With DFT (r2SCAN), we obtain for Zn₄Se₂STe in I4̄2m an enthalpy of formation of -0.79 eV per atom.